We ran DFT (PBEsol) on Tl2SiSTe2 (space group I4mm) and found that its ΔEf is -0.1 eV/atom.
When rock-salt zirconium monosulfide is calculated with r2SCAN meta-GGA, the ΔEf is -1.6 eV/atom.
When MnGaAl2 (space group I4/mmm) is calculated with HSE06 hybrid DFT, the computed VBM–CBM gap is 0.0 eV.
When Cd2InSbO6 (space group R3) (uniaxially strained by +0.75% along [0001]) is calculated with DFT (PBEsol), the computed direct gap Eg,dir is 0.652 eV.
We ran DFT (PBEsol) on WMg6 (space group Fm-3m) and found that its lowest optical-branch frequency at the BZ center (negative for an imaginary mode) is 42.46 1/cm.
We ran HSE06 hybrid DFT on ZrVMo2N4 (space group P-1) (remark: doubtful: the cells may differ in a second way, such as a distortion that only some of them made, so their differences needn't come from the stated change) and found that its mean density of states in a window of roughly ±0.4 eV centred on EF is 0.230 states/eV per atom.
We ran r2SCAN meta-GGA on PdAuAg2Sn6 (space group P2) (+0.8% uniaxial strain along [100]) and found that its distance from Sn to its farthest first-shell neighbor is 3.492 Å and its average strain perpendicular to the loading direction is -0.331 %.
We ran PBEsol+U+SOC on CeRu2Si2 (space group I4/mmm) and found that its magnetic moment per atom is 0.1 Bohr magnetons per atom.
When Ba2Mg4PbSn3 (space group P-4m2) is calculated with PET-OMat-S (machine-learned potential), the lowest optical-branch frequency at the BZ center (negative for an imaginary mode) is 29.97 1/cm.
When Al2W3Ni (space group C2) (under 8 GPa) is calculated with PBEsol+DMFT, the largest persistent d-electron local moment in the paramagnet is 0.079 Bohr magnetons, the largest instantaneous d-electron local moment is 1.039 Bohr magnetons and the quasiparticle mass enhancement is 1.104.
When Cu2AuIn (space group P4/mmm) is calculated with r2SCAN meta-GGA, the density ρ is 11.84 g cm⁻³, the average distance from each atom to its closest neighbor is 2.758 Å, the unit-cell parameter a is 4.061 Å, the c is 3.732 Å and the average distance from the Cu site to its 12 nearest neighbors is 2.796 Å.
When InAlPBi (space group P3m1) is calculated with PBEsol+D3, the incompressibility is 54 GPa.
We ran DFT (PBEsol) on Zr4Ti2BSb2 (space group Amm2) (-1% biaxial strain in the (100) plane) and found that its mean atomic volume is 19 Å³/atom.
We ran PET-OMAD-S (machine-learned potential) on Ga7N3As3Sb (space group Imm2) (remark: without LO-TO splitting) and found that its ω_max(Γ) is 494 1/cm.
We ran GAM on LaYCu2O4 (space group P-3m1) and found that its incompressibility is 99 GPa.
We ran DFT (PBEsol) on W2Fe3As (space group P63/mmc) (spins parallel) and found that its mean density of states in a window of roughly ±0.4 eV centred on EF is 1.182 states/eV per atom, its spin polarisation near the Fermi level is -35.14 % and its largest atomic spin magnetic moment is 1.114 Bohr magnetons.